Computed values

compound & case & theory & result \\
\hline
transition state of the gas-phase ligand exchange Cu(acac)2 + AlH(CH3)2 → CuH(acac) + Al(acac)(CH3)2 & doublet path, step 2 of 2; acac: acetylacetonate & ωB97X-D3(BJ) & d(Al–O) for the bond formed by the reaction 1.86 angstrom; Al-O Mayer bond order (bond formed by the reaction) 0.81 \\
the gas-phase reaction Al(CH3CH(CH3)O)(CH3)2 + Si(NH2)(OSiH3)3 → Al(NHSi(OSiH3)3)(CH3)2 + CH3CH(CH3)OH & second reactant: a molecular model of an amino group on oxide; surface modeled: silicon oxynitride & ωB97X-D3(BJ) & distance between the Al and O atoms of the reacting bond in the first reactant 1.70 angstrom; BO_Mayer(Al–O) of the reacting bond in reactant 1 1.14; q_Hirshfeld(Al) in the first reactant 0.61 e; d(H–N) of the reacting bond in the second reactant 1.01 angstrom; H–N Mayer bond order in the second reactant (reacting bond) 0.93 \\
first transition state of Al-O bond breaking in the aqueous etching of Al2O3 by HF (modeled with the AlF2(H2O)-OAl(OH)2(H2O) cluster) & 3 further explicit waters, etchant at 1 mol/L, a path on which the metal first binds the new group; at this point: Al-F forms and H transfer & B3LYP-D4/C-PCM & length of the Al–O bond to the leaving group 1.881 angstrom; imag. freq. (abs. value) 73 cm^-1; length of the forming Al–F bond 2.731 angstrom; ∠(incoming group···central atom–leaving group) 83 degrees \\
transition state of the gas-phase reaction Al(CH3CH(CH3)O)(CH3)2 + Si(NH2)4 → Al(NHSi(NH2)3)(CH3)2 + CH3CH(CH3)OH & singlet path; second reactant: a molecular model of an amino group; surface modeled: silicon nitride & ωB97X-D3(BJ) & distance between the Al and O atoms of the bond being broken 1.89 angstrom; Mayer bond order of the breaking Al–O bond 0.64; distance between the H and N atoms of the bond being broken 1.38 angstrom; Mayer bond order of the breaking H–N bond 0.35; length of the forming Al–N bond 1.93 angstrom; Mayer bond index for the forming Al-N bond 0.73 \\
transition structure for formation of Si(CH3)(OCH3)3 and Al(CH3O)(CH3)2 via gas-phase ligand exchange of Si(OCH3)4 with Al(CH3)3 & on the singlet surface & ωB97X-D3(BJ) & length of the forming Al–O bond 1.82 angstrom; Mayer bond index for the forming Al-O bond 0.60 \\
second transition state in the aqueous cleavage of the Al-O bond of Al(OH)2(H2O)-OSi(OH)3 (a cluster model of a silicate of Al) by HF2⁻ with NH4⁺ & 3 further explicit waters, etchant at 1 mol/L, its parts already together, a path on which the metal first binds the new group; at this point: Al-F forms & B3LYP-D4/C-PCM & length of the Al–O bond to the leaving group 1.750 angstrom; imag. freq. (abs. value) 146 cm^-1; length of the forming Al–F bond 2.510 angstrom; ∠(incoming group···central atom–leaving group) 86 degrees \\
gas-phase conversion of Al(C2H5)3 to Al(C2H5)2(HCOO) via protonolysis by HCOOH with release of C2H6 & - & ωB97X-D3(BJ) & interatomic distance R(Al-O) of the newly created bond in the first product 1.94 angstrom; Mayer bond order of the new Al-O bond in the first product 1.18; q_Hirshfeld(Al) in product 1 0.54 e; length of the newly formed H–C bond in the second product 1.10 angstrom; MBO of the newly formed H–C bond in product 2 0.98 \\
intermediate of the gas-phase ligand exchange Ir(acac)(cod) + AlH3 → IrH(cod) + AlH2(acac) & singlet, with both the old and the new bonds; acac: acetylacetonate, cod: 1,5-cyclooctadiene & ωB97X-D3(BJ) & d(Al–O) for the bond formed by the reaction 1.76 angstrom; Al-O Mayer bond order (bond formed by the reaction) 0.88 \\
the transition state in the aqueous cleavage of the Al-O bond of Al(OH)2(H2O)-OSi(OH)3 (a cluster model of a silicate of Al) by acid hydrolysis with H3O⁺ & 3 further explicit waters, etchant at 1 mol/L, hydrolysis; at this point: Al-O breaks & B3LYP-D4/C-PCM & length of the Al–O bond to the leaving group 2.663 angstrom; imag. freq. (abs. value) 75 cm^-1 \\
first transition state of Al-O bond breaking in the aqueous etching of Al2O3 by HCl (modeled with the Al(OH)F(H2O)-OAl(OH)2(H2O) cluster) & 3 further explicit waters, etchant at 1 mol/L, its parts already together, a path on which the metal first binds the new group; at this point: Al-Cl forms & B3LYP-D4/C-PCM & length of the Al–O bond to the leaving group 1.831 angstrom; imag. freq. (abs. value) 45 cm^-1; length of the forming Al–Cl bond 3.370 angstrom; ∠(incoming group···central atom–leaving group) 61 degrees \\
product complex of the gas-phase reaction Al(CH3CH(CH3)O)(CH3)2 + Si(OH)(CH3)(OSiH3)2 → Al(OSi(CH3)(OSiH3)2)(CH3)2 + CH3CH(CH3)OH & singlet; second reactant: a molecular model of a silanol beside a methyl; surface modeled: a low-k organosilicate & ωB97X-D3(BJ) & interatomic distance R(Al-O) for the bond cleaved during the reaction 1.95 angstrom; Mayer bond order (MBO) of the Al–O bond cleaved during the reaction 0.50; interatomic distance R(H-O) for the bond cleaved during the reaction 2.56 angstrom; Mayer bond order (MBO) of the H–O bond cleaved during the reaction 0.00; d(Al–O) for the bond formed by the reaction 1.76 angstrom; Al-O Mayer bond order (bond formed by the reaction) 0.92 \\
gaseous AlOBr⁺ & doublet, cation of: bromooxoaluminium & ωB97X-D3(BJ) & interatomic distance d(Al-O) 1.705 angstrom; interatomic distance d(Al-Br) 2.134 angstrom; angle subtended at Al by Br and O 180 degrees \\
transition state of the gas-phase reaction Al(CH3CH(CH3)O)(CH3)2 + cyclo[NHSiH2NHSiH2] → Al(cyclo[NSiH2NHSiH2])(CH3)2 + CH3CH(CH3)OH & singlet path; second reactant: a molecular model of a silazane ring of two Si; surface modeled: silicon nitride & ωB97X-D3(BJ) & distance between the Al and O atoms of the bond being broken 1.88 angstrom; Mayer bond order of the breaking Al–O bond 0.66; distance between the H and N atoms of the bond being broken 1.31 angstrom; Mayer bond order of the breaking H–N bond 0.40; length of the forming Al–N bond 1.94 angstrom; Mayer bond index for the forming Al-N bond 0.65 \\
gaseous Al(OSiMe3)3 & - & PBE0-D3(BJ) & interatomic distance between the central aluminum atom and the oxygen atom of the ligand 1.676 angstrom; IAO charge on the central Al 1.47 e; net Bader charge on the Al center 2.54 e \\
the product complex of the gas-phase reaction Al(CH3CH(CH3)O)(CH3)2 + HOSiH2OSiH2OH → Al(OSiH2OSiH2OH)(CH3)2 + CH3CH(CH3)OH & singlet; path: proton relay through the neighboring OH; second reactant: a molecular model of a pair of neighbouring silanols; surface modeled: silica & ωB97X-D3(BJ) & interatomic distance R(Al-O) for the bond cleaved during the reaction 1.94 angstrom; Mayer bond order (MBO) of the Al–O bond cleaved during the reaction 0.54; H-O distance (shorter bond that the reaction breaks) 1.75 Å; H-O Mayer bond order (shorter bond that the reaction breaks) 0.10; H-O distance (longer bond that the reaction breaks) 3.85 Å; H-O Mayer bond order (longer bond that the reaction breaks) 0.00 \\
first intermediate in the aqueous cleavage of the Al-O bond of [Al(OH)3-OSi(OH)3]⁻ (a cluster model of a silicate of Al) by H2O2 (keeping its O-O bond) & 3 further explicit waters, etchant at 1 mol/L, a path on which the metal first binds the new group; at this point: with the bond whole and a new group other than water on the metal & B3LYP-D4/C-PCM & length of the Al–O bond to the leaving group 1.746 angstrom \\
the second transition state in the aqueous cleavage of the Al-O bond of Al(OH)2(H2O)-OAl(OH)2(H2O) (a cluster model of Al2O3) by H2PO4⁻ & 3 further explicit waters, etchant at 1 mol/L, a path on which the metal first binds the new group; at this point: Al-O breaks & B3LYP-D4/C-PCM & length of the Al–O bond to the leaving group 2.618 angstrom; imag. freq. (abs. value) 114 cm^-1 \\
gaseous AlOF2 & name: difluorooxoaluminium & ωB97X-D3(BJ) & interatomic distance d(Al-O) 1.730 angstrom; center-to-ligand Al-F separation 1.637 angstrom; θ(F–Al–F) 122 degrees; angle subtended at Al by F and O 119 degrees \\
first transition state in the aqueous cleavage of the Al-O bond of Al(OH)2(H2O)-OAl(OH)2(H2O) (a cluster model of Al2O3) by H2O2 (keeping its O-O bond) & 3 further explicit waters, etchant at 1 mol/L, a path on which the metal first binds the new group; at this point: Al-O forms & B3LYP-D4/C-PCM & length of the Al–O bond to the leaving group 1.798 angstrom; imag. freq. (abs. value) 65 cm^-1; length of the forming Al–O bond 2.798 angstrom; ∠(incoming group···central atom–leaving group) 78 degrees \\
the product complex of the gas-phase reaction Al(CH3CH(CH3)O)(CH3)2 + Si(OOH)(OSiH3)3 → Al(OOSi(OSiH3)3)(CH3)2 + CH3CH(CH3)OH & singlet; second reactant: a molecular model of a hydroperoxide; surface modeled: silica & ωB97X-D3(BJ) & interatomic distance R(Al-O) for the bond cleaved during the reaction 1.96 angstrom; Mayer bond order (MBO) of the Al–O bond cleaved during the reaction 0.54; interatomic distance R(H-O) for the bond cleaved during the reaction 2.46 angstrom; Mayer bond order (MBO) of the H–O bond cleaved during the reaction 0.00; d(Al–O) for the bond formed by the reaction 1.82 angstrom; Al-O Mayer bond order (bond formed by the reaction) 0.76 \\
gas-phase conversion of Al(CH3)2Cl to Al(CH3O)(CH3)Cl via protonolysis by CH3OH with release of CH4 & - & ωB97X-D3(BJ) & interatomic distance R(Al-O) of the newly created bond in the first product 1.68 angstrom; Mayer bond order of the new Al-O bond in the first product 1.20; q_Hirshfeld(Al) in product 1 0.61 e; length of the newly formed H–C bond in the second product 1.10 angstrom; MBO of the newly formed H–C bond in product 2 1.00 \\
transition state of the gas-phase ligand exchange Rh(acac)3 + AlH3 → RhH(acac)2 + AlH2(acac) & singlet path; acac: acetylacetonate & ωB97X-D3(BJ) & length of the forming Al–O bond 1.89 angstrom; Mayer bond index for the forming Al-O bond 0.48 \\
gas-phase protolysis Al(CH3CH(CH3)O)(CH3)2 + HI → Al(CH3)2I + CH3CH(CH3)OH & - & ωB97X-D3(BJ) & distance between the Al and O atoms of the reacting bond in the first reactant 1.70 angstrom; BO_Mayer(Al–O) of the reacting bond in reactant 1 1.14; q_Hirshfeld(Al) in the first reactant 0.61 e; d(H–I) of the reacting bond in the second reactant 1.61 angstrom; H–I Mayer bond order in the second reactant (reacting bond) 0.99 \\
gas-phase reaction Al(CH3CH(CH3)O)(CH3)2 + Si(OOH)(OSiH3)3 → Al(OOSi(OSiH3)3)(CH3)2 + CH3CH(CH3)OH & second reactant: a molecular model of a hydroperoxide; surface modeled: silica & ωB97X-D3(BJ) & distance between the Al and O atoms of the reacting bond in the first reactant 1.70 angstrom; BO_Mayer(Al–O) of the reacting bond in reactant 1 1.14; q_Hirshfeld(Al) in the first reactant 0.61 e; d(H–O) of the reacting bond in the second reactant 0.97 angstrom; H–O Mayer bond order in the second reactant (reacting bond) 0.96 \\